DFT results

1. Pb3Th2Zr4N4 in P63/mmc, (0001) surface: r²SCAN work function 4.90 eV
2. Sc6Nb12C17 in P-31m: r²SCAN shear modulus 172 GPa, Young's modulus 417 GPa
3. ordered Ge0.5Si0.5S2 in I-4: r²SCANh volume 23.2 Å³/atom
4. CoZn in P4/mmm: r²SCAN density 8.55 g/cm³, states at Fermi level 0.35 per eV per atom
5. Li5TlO4 in Pmmn: DD-r²SCANH with spin-orbit coupling computed band gap 4.30 eV
6. RbBaBiF6 in Cm: r²SCAN+U volume 18.6 Å³/atom
7. (101)-oriented Gd3NSe3 surface in Pnma: r²SCAN+rVV10 surface energy 0.69 J/m2
8. VNiSi in Pnma, (001) surface: r²SCAN surface energy 2.55 J/m2
9. RaBiO2(BO3) in P-62c: r²SCAN density 7.38 g/cm³, energy above competing phases 55 meV/atom, cohesive energy 5.01 eV/atom
10. γ2-Mn5Al8: r²SCAN largest atomic moment 3.29 μB, magnetisation 0.23 T, size of the spin polarisation at Fermi level 18 %
11. RbV16S4 in Cmmm: r²SCAN volume 15.7 Å³/atom
12. Zr6ON6 in R3m: r²SCAN computed band gap 0.00 eV
13. (0001)-oriented Nb4N5 surface in P-6m2: r²SCAN surface energy 1.01 J/m2
14. Sc5Ta6N12 in R-3m: GGA-PBEsol density 10.16 g/cm³, energy above competing phases 48 meV/atom, states at Fermi level 0.22 per eV per atom
15. Ir3O7 in C2/c: r²SCAN density 10.81 g/cm³, energy above competing phases 50 meV/atom, cohesive energy 4.93 eV/atom, states at Fermi level 0.53 per eV per atom
16. CeBN2 in R-3c: r²SCAN largest atomic moment 0.93 μB, magnetisation 0.23 T, lead of parallel spins over the best other order 3 meV per magnetic atom
17. Sm3Sc(HO2)(SeO4)4(OH)3·4H2O in P1: r²SCAN+rVV10 shear modulus 25 GPa, Young's modulus 65 GPa
18. ZnSBr2 in C2: r²SCAN+U, scaled to measurement energy of Mn²⁺'s emission from r2SCAN+U 2.42 eV
19. Mg5InSb4 in Cm, interstitial H: r²SCAN change of the cell's net moment with one H atom added 0.00 μB
20. CaCd(AsO4)(OH) in Pnnm: r²SCAN+U, scaled to measurement energy of Mn²⁺'s emission from r2SCAN+U 1.80 eV
21. Fe3B4 in Immm: r²SCAN density 6.46 g/cm³, energy above competing phases 72 meV/atom, cohesive energy 5.69 eV/atom, states at Fermi level 0.26 per eV per atom
22. Mg13ZnGe14Sb27P in P1: r²SCAN with spin-orbit coupling spin splitting at the conduction edge in r2SCAN 0.000 meV, linear coefficient of the conduction edge's spin splitting in r2SCAN 0.22 eV Å, share of Rashba's pattern in the conduction edge's spins in r2SCAN 42 %, share of the conduction edge's spins on one axis in r2SCAN 59 %, overall share of the conduction edge's spins on one axis in r2SCAN 59 %, valley splitting of the valence edge in r2SCAN 0.000 meV
23. Li2AlF5 in Cmcm: r²SCAN volume 10.7 Å³/atom
24. Tl2Hf4N3 in P-3m1, (0001) surface: r²SCAN (remark: on (0001), next to Tl) barrier to splitting gaseous H2 in r2SCAN 1.12 eV, transition-state energy for splitting H2 in r2SCAN 1.12 eV, energy of H2's fragments side by side in r2SCAN 0.60 eV